Simulation summary

crystal & symmetry & case & functional & remark & result \\
\hline
NbZr4C5 & No. 166 & - & r2SCAN+D3(BJ) & - & density of states within about 0.4 eV of the Fermi level 0.215 states/eV per atom \\
MoW2ZrN2 & No. 99 & point defect B_{N} (next to 1 Mo and 5 W), 6.25% B doping & r2SCAN+SOC & - & density of states within about 0.4 eV of the Fermi level 0.557 states/eV per atom \\
Au2NiMg4 & No. 166 & - & DFT-LDA & - & density of states within about 0.4 eV of the Fermi level 0.368 states/eV per atom \\
Ga2ScLa & No. 123 & - & r²SCAN & - & density of states within about 0.4 eV of the Fermi level 0.579 states/eV per atom \\
NiIrV6 & No. 200 & point defect Cu_{Ir}, 1-in-4 replacement & r²SCAN & - & density of states within about 0.4 eV of the Fermi level 1.061 states/eV per atom \\
Au2Ti & No. 139 & point defect Sn_{Ti}, 20% Sn doping & r²SCAN & - & density of states within about 0.4 eV of the Fermi level 0.568 states/eV per atom; spin polarisation near the Fermi level 43.64 %; net spin moment of the cell 2.301 μB; largest spin moment on one atom 0.518 μB \\
Fe4Sc3Ge2Si2 & No. 71 & - & vdW-DF2 & not the ground state & density of states within about 0.4 eV of the Fermi level 0.944 states/eV per atom; spin polarisation near the Fermi level -34.56 %; largest spin moment on one atom 1.595 μB \\
AuPtScMg & No. 216 & point defect Cd_{Au}, 1-in-16 replacement & GGA-PBEsol & - & density of states within about 0.4 eV of the Fermi level 0.492 states/eV per atom \\
WTi3GeSi7 & No. 3 & neutral point defect V_{Ti} (next to 10 Si, 2 Ti and 2 W), supercell size: 36 atoms & HISS & - & density of states within about 0.4 eV of the Fermi level 0.247 states/eV per atom \\
Rh4Ru & No. 12 & - & GGA-PBEsol & - & density of states within about 0.4 eV of the Fermi level 1.190 states/eV per atom \\
Pt4Pd5In4 & P-1 & neutral Pt vacancy (site 1 of 2), 26-atom cell & r²SCAN & - & density of states within about 0.4 eV of the Fermi level 0.406 states/eV per atom \\
Y4SeS2 & No. 166 & point defect P_{S}, 1-in-8 replacement & GGA-PBEsol & - & density of states within about 0.4 eV of the Fermi level 0.584 states/eV per atom \\
Mo3B2 & No. 127 & point defect Al_{Mo} (6-fold site), 1-in-18 replacement & GGA-PBEsol & - & density of states within about 0.4 eV of the Fermi level 0.489 states/eV per atom \\
Ni7V & No. 187 & neutral point defect Vac_{Ni} (site 2 of 3), supercell size: 24 atoms & optB88-vdW & - & density of states within about 0.4 eV of the Fermi level 1.532 states/eV per atom \\
MoTa2N3 & No. 26 & - & r²SCAN & - & density of states within about 0.4 eV of the Fermi level 0.411 states/eV per atom \\
MoSi2-type Au2Al & I4/mmm & Mn substituting for Al, 1 in 9 & HSE & - & density of states within about 0.4 eV of the Fermi level 0.210 states/eV per atom; spin polarisation near the Fermi level 2.16 %; net spin moment of the cell 4.42 μB; largest spin moment on one atom 4.454 μB \\
In3NiRh2 & No. 164 & - & OFR2 & - & density of states within about 0.4 eV of the Fermi level 0.557 states/eV per atom \\
Rh2CuAgAl8 & P-1 & neutral O interstitial, 24-atom cell & r2SCAN+D3(BJ)-ATM & - & density of states within about 0.4 eV of the Fermi level 0.245 states/eV per atom \\
NiPt4V3 & No. 47 & neutral antisite vanadium on the Ni sublattice, supercell size: 32 atoms & r²SCAN & - & density of states within about 0.4 eV of the Fermi level 0.905 states/eV per atom \\
Hf2MgC & No. 194 & neutral point defect V_{Hf}, supercell size: 32 atoms & HSE & - & density of states within about 0.4 eV of the Fermi level 0.483 states/eV per atom \\
MoWGeSi3 & No. 123 & neutral point defect V_{Si} (next to 1 Ge, 4 Mo, 4 Si and 1 W), supercell size: 48 atoms & optPBE-vdW & - & density of states within about 0.4 eV of the Fermi level 0.269 states/eV per atom \\
germanium ditelluride & No. 164 & - & r²SCAN & - & density of states within about 0.4 eV of the Fermi level 0.546 states/eV per atom \\
Ni6PtGe & No. 187 & - & HSE & - & density of states within about 0.4 eV of the Fermi level 0.417 states/eV per atom; spin polarisation near the Fermi level -38.24 %; largest spin moment on one atom 0.792 μB \\
trinickel silicide & No. 221 & point defect Fe_{Si}, 1-in-8 replacement & r²SCAN & - & density of states within about 0.4 eV of the Fermi level 0.564 states/eV per atom; spin polarisation near the Fermi level -31.03 %; net spin moment of the cell 7.543 μB; largest spin moment on one atom 3.338 μB \\